Simulation summary

* HCl adsorbed on fluorinated bixbyite Y2O3(111), with 9.3 F per nm², coverage 0.52 per nm², intact: r2SCAN+rVV10 (remark: not checked against measurements; one of several forms of this termination; at best metastable, as a reacted form is lower in r2SCAN+rVV10; a bond of the surface opens) Ead (negative values indicate attraction to the surface) -0.58 eV
* SiCl(CH3)2(a) → Si(CH3)2(a) + Cl(a) on the Co(0001) facet: r2SCAN+rVV10//rev-vdW-DF2 (remark: the same calculation in rev-vdW-DF2 missed its lab check; the top lies below the separated reactants or products) activation energy from the adsorbed reactant -0.02 eV